At the DFT-PBE level, BiGaO3 in C2/m shows a formation energy of -1.33 eV per atom.